DFT (r2SCAN) gives Li2AgSb [F-43m] a net magnetic moment of 0.00 μB/atom.
r2SCAN+rVV10 predicts that the (112) surface of Zn4In2As3I5 [Cmm2] has a surface energy of 0.44 J/m2.
r2SCAN+rVV10 predicts that Ga2Se2Te2Zn [C2] has a density of 5.43 g/cm³, an energy above competing phases of 20 meV/atom and a cohesive energy of 3.18 eV/atom.
DFT (r2SCAN) gives GeSi3Ti2 [C2] (spin-orbit: if heavy) a resistivity at 300 K of a square wire 8 nm wide in r2SCAN, with any correction for spin-orbit coupling of 23.9 μΩ cm.
G0W0 with spin-orbit coupling gives AlGeSe3 [R-3] a calculated band gap of 2.27 eV.
Boltzmann equation in r2SCAN+U predicts that the iron gallium aluminum oxide FeGaAl2O6 [R3] (temperature: 300, grain: 20) (remark: without scattering by spins) has a mean lattice thermal conductivity at 300 K by the Boltzmann equation in r2SCAN+U of 15.56 W/(m K), a lattice thermal conductivity in its worst direction at 300 K by the Boltzmann equation in r2SCAN+U of 15.13 W/(m K), a ratio of the best direction's lattice thermal conductivity to the worst's at 300 K by the Boltzmann equation in r2SCAN+U of 1.09 and a mean lattice thermal conductivity in r2SCAN+U at 300 K in grains of 20 nm of 4.9 W/(m K).
DFT (r2SCAN) predicts that the (100) facet of copper nickel oxide CuNi6O8 [Fm-3m] has a surface energy of 0.95 J/m2.
r2SCAN+rVV10 gives the gallium tin telluride Ga8Sn3Te17 [P4] a volume of 31.5 Å³/atom.